Calculated properties

* amorphous indium gallium zinc oxide with an atomic ratio of In:Ga:Zn = 1:3:2, Ga atom (bonded to 4 O; 3.85 Å from the defect) at an O vacancy holding one H (charge -1; as H on metal; the missing O was bonded to 2 Ga and 1 Zn; nearest metals Zn at 1.2 Å, Ga at 1.8 Å, Ga at 2.2 Å, Zn at 3.1 Å and Zn at 3.6 Å): DFT-r2SCAN (remark: not checked against measurements; a learned potential made the glass; metals trap two of the electrons, and in HSE06 such forms are almost never as stable as charge +1; includes a lasting rearrangement of the glass; without the cell's charged background, about 0.2 eV higher per unit of positive charge; with the core hole its sign may differ) initial-state Ga 1s core-level shift (CLS) from the mean Ga binding energy in the defect-free film -0.19 eV, change in the atom's initial-state Ga 1s binding energy on introducing the defect -0.18 eV
* *CH3CH → *CH3C + *H on t-MoSi2(112) (tetragonal phase, Si-terminated): r²SCAN+rVV10//rev-vdW-DF2 (remark: not checked against measurements) reaction energy for separately adsorbed reactants and products -0.33 eV
* InGaZnO4 (amorphous, low density, 5.24 g/cm³), Zn atom (bonded to 4 O at 1.91 to 2.09 Å), defect-free, quenched sample 1: LAK on r²SCAN geometries (remark: such values missed their lab check; a learned potential made the glass) zinc-67 quadrupolar coupling C_Q -16.8 MHz
* Ti5Si3 in No. 193, zinc diffusing by the vacancy mechanism, on Ti's site, paired with a vacancy of Ti: DFT-r2SCAN (remark: this method missed its lab check) extrinsic diffusion activation energy (fixed vacancy concentration) 2.35 eV